compound; system; method; remark; result
amorphous In-Zn-O with In:Zn = 1:5; O atom (bonded to 2 In and 2 Zn at 1.93 to 2.24 Å), pristine, quenched model 4; r²SCAN with semicore states; "such values missed their lab check; a learned potential made the glass; the sign means little, as η is near 1"; ¹⁷O NMR quadrupolar coupling parameter C_Q -3.11 MHz
amorphous In-Zn-O with In:Zn = 2:1; "O atom (bonded to 2 In and 2 Zn; 2.60 Å from the defect) at two interstitial H from a split H2 (charge 0; as one H on metal and a hydroxyl; the metals nearest to either H are Zn at 1.7 Å, In at 2.1 Å, In at 2.6 Å, In at 2.8 Å and In at 2.9 Å)"; r²SCAN; "such values missed their lab check; a learned potential made the glass"; "¹⁷O NMR quadrupolar coupling parameter C_Q 1.12 MHz; quadrupole asymmetry parameter η 0.30"
In-Ga-Zn oxide (amorphous, 2:1:2 metal atomic ratio); "O atom (bonded to 2 In and 2 Zn; 3.55 Å from the defect) at an O vacancy with one H 2.1 Å away (charge -1; as H on metal; the missing O was bonded to 3 In and 1 Zn; the metals nearest to the vacant site are Zn at 1.7 Å, In at 1.7 Å, In at 2.1 Å, In at 2.6 Å and Zn at 3.6 Å)"; LAK on r²SCAN geometries; "such values missed their lab check; a learned potential made the glass; it may ionize in a larger cell; metals trap two of the electrons, and in HSE06 such forms are almost never as stable as charge +1"; ¹⁷O NMR quadrupolar coupling parameter C_Q 1.39 MHz
amorphous In-Ga-Zn oxide (In:Ga:Zn = 1:4:1); "O atom (bonded to 1 In, 1 Ga and 1 Zn; 3.86 Å from the defect) at an O vacancy (charge +2; the missing O was bonded to 3 Ga; nearest metals Ga at 1.7 Å, Ga at 2.3 Å, Ga at 2.3 Å, Ga at 3.4 Å and Ga at 3.6 Å)"; LAK on r²SCAN geometries; "such values missed their lab check; a learned potential made the glass"; ¹⁷O NMR quadrupolar coupling parameter C_Q 4.90 MHz
amorphous Ga-Zn oxide (Ga:Zn = 1:2); "O atom (bonded to 1 Ga and 3 Zn; 3.77 Å from the defect) at an O vacancy (charge +2; the missing O was bonded to 1 Ga and 2 Zn; nearest metals Zn at 2.1 Å, Zn at 2.1 Å, Ga at 2.5 Å, Zn at 2.9 Å and Zn at 3.3 Å)"; HSE06 on r²SCAN geometries; "such values missed their lab check; a learned potential made the glass; includes a lasting rearrangement of the glass"; ¹⁷O NMR quadrupolar coupling parameter C_Q -2.91 MHz
amorphous In-Ga-O with In:Ga = 1:5; "O atom (bonded to 1 In and 2 Ga; 2.94 Å from the defect) at an O vacancy holding one H (charge -1; as H on metal; the missing O was bonded to 1 In and 2 Ga; nearest metals Ga at 1.6 Å, In at 1.7 Å, Ga at 2.2 Å, Ga at 3.3 Å and In at 3.4 Å)"; LAK on r²SCAN geometries; "such values missed their lab check; a learned potential made the glass; metals trap two of the electrons, and in HSE06 such forms are almost never as stable as charge +1; includes a lasting rearrangement of the glass"; ¹⁷O NMR quadrupolar coupling parameter C_Q 4.40 MHz
In-Ga-Zn oxide (amorphous, 4:2:3 metal atomic ratio); "O atom (bonded to 3 In; 3.66 Å from the defect) at an O vacancy with one H 2.7 Å away (charge -1; as H on metal; the missing O was bonded to 1 In, 1 Ga and 1 Zn; the metals nearest to the vacant site are Zn at 1.8 Å, In at 1.8 Å, In at 2.8 Å, In at 2.9 Å and Ga at 3.1 Å)"; HSE06 on r²SCAN geometries; "such values missed their lab check; a learned potential made the glass; metals trap two of the electrons, and in HSE06 such forms are almost never as stable as charge +1; the sign means little, as η is near 1"; ¹⁷O NMR quadrupolar coupling parameter C_Q -4.28 MHz
amorphous In-Ga-O with In:Ga = 3:1; "O atom (bonded to 2 In and 2 Ga; 3.24 Å from the defect) at an O vacancy holding one H (charge +1; as H on metal; the missing O was bonded to 3 In and 1 Ga; nearest metals In at 2.1 Å, Ga at 2.2 Å, In at 2.2 Å, In at 2.5 Å and In at 3.4 Å)"; LAK on r²SCAN geometries; "such values missed their lab check; a learned potential made the glass"; ¹⁷O NMR quadrupolar coupling parameter C_Q 0.94 MHz
amorphous In-Ga-Zn oxide (In:Ga:Zn = 2:1:3); O atom (bonded to 1 Ga and 3 Zn at 1.90 to 2.11 Å), defect-free, quenched sample 3; r²SCAN with semicore states; "such values missed their lab check; a learned potential made the glass"; ¹⁷O NMR quadrupolar coupling parameter C_Q -1.69 MHz
amorphous In-Ga oxide (In:Ga = 1:1); O atom (bonded to 2 In and 2 Ga at 1.88 to 2.45 Å), defect-free, quenched sample 7; r²SCAN with semicore states; "such values missed their lab check; a learned potential made the glass"; ¹⁷O NMR quadrupolar coupling parameter C_Q 3.01 MHz
amorphous In-Zn-O with In:Zn = 1:2; O atom (bonded to 2 In and 2 Zn at 1.95 to 2.28 Å), pristine, quenched model 7; LAK on r²SCAN geometries; "such values missed their lab check; a learned potential made the glass; the sign means little, as η is near 1"; ¹⁷O NMR quadrupolar coupling parameter C_Q -2.86 MHz
amorphous In-Zn-O with In:Zn = 1:3; "O atom (bonded to 1 In and 3 Zn; 3.09 Å from the defect) at an O vacancy with one H 4.1 Å away (charge -1; as H on metal; the missing O was bonded to 1 In and 3 Zn; the metals nearest to the vacant site are In at 1.4 Å, Zn at 1.8 Å, Zn at 2.1 Å, Zn at 2.7 Å and Zn at 3.3 Å)"; LAK on r²SCAN geometries; "such values missed their lab check; a learned potential made the glass; it may ionize in a larger cell; metals trap two of the electrons, and in HSE06 such forms are almost never as stable as charge +1"; ¹⁷O NMR quadrupolar coupling parameter C_Q -2.48 MHz
amorphous In-Ga oxide (In:Ga = 2:1); "O atom (bonded to 1 In and 2 Ga; 1.92 Å from the defect) at an O vacancy (charge +2; the missing O was bonded to 2 In and 1 Ga; nearest metals Ga at 2.0 Å, In at 2.3 Å, In at 2.6 Å, Ga at 2.9 Å and Ga at 3.7 Å)"; LAK on r²SCAN geometries; "such values missed their lab check; a learned potential made the glass"; ¹⁷O NMR quadrupolar coupling parameter C_Q 5.41 MHz
amorphous In-Zn-O with In:Zn = 5:1; "O atom (of a hydroxyl; neighbours Zn at 2.01 Å (which has 4 O), In at 2.08 Å (5 O), Zn at 2.30 Å (5 O); H at 1.000 Å; 1.0 Å from the defect) at interstitial H (charge -1; as a hydroxyl; nearest metals Zn at 2.5 Å, Zn at 2.6 Å, In at 2.7 Å, In at 2.7 Å and In at 2.8 Å)"; r²SCAN; "such values missed their lab check; a learned potential made the glass; it may ionize in a larger cell; metals trap two of the electrons, and in HSE06 such forms are almost never as stable as charge +1"; "¹⁷O NMR quadrupolar coupling parameter C_Q -4.34 MHz; quadrupole asymmetry parameter η 0.74"
amorphous In-Ga-Zn oxide (In:Ga:Zn = 4:1:1); "O atom (bonded to 1 In, 1 Ga and 1 Zn; 3.85 Å from the defect) at an O vacancy (charge +2; the missing O was bonded to 2 In and 1 Ga; nearest metals In at 2.3 Å, Ga at 2.6 Å, In at 2.8 Å, Zn at 3.0 Å and In at 3.8 Å)"; r²SCAN; "such values missed their lab check; a learned potential made the glass"; "¹⁷O NMR quadrupolar coupling parameter C_Q 5.50 MHz; quadrupole asymmetry parameter η 0.30"
amorphous In-Ga-Zn oxide (In:Ga:Zn = 1:1:2); "O atom (bonded to 1 In, 1 Ga and 2 Zn; 3.17 Å from the defect) at an O vacancy holding one H (charge -1; as H on metal; the missing O was bonded to 2 In and 2 Zn; nearest metals Zn at 1.9 Å, In at 2.1 Å, Zn at 2.7 Å, In at 3.0 Å and Ga at 3.2 Å)"; r²SCAN; "such values missed their lab check; a learned potential made the glass; metals trap two of the electrons, and in HSE06 such forms are almost never as stable as charge +1"; "¹⁷O NMR quadrupolar coupling parameter C_Q -4.07 MHz; quadrupole asymmetry parameter η 0.56"